Computed values

Q: What does HSE06 on r²SCAN geometries give for an In atom (neighbours O at 2.01, 2.03, 2.07 and 2.10 Å; nearest metal Ga at 3.30 Å; 4.75 Å from the defect) at an O vacancy holding one H (charge 0; as H on metal; the missing O was bonded to 2 In and 1 Ga; nearest metals Ga at 1.7 Å, In at 2.7 Å, Zn at 3.3 Å, Ga at 3.3 Å and In at 3.4 Å) in amorphous InGaZnO4 with a low mass density of 4.75 g cm⁻³ (remark: a learned potential made the glass)?
A: The s-like net spin within the atom's PAW radius is 0.002 electrons, the p-projected spin density integrated over the atomic PAW sphere is 0.000 electrons and the d spin density integrated over the atom's PAW sphere is 0.000 electrons.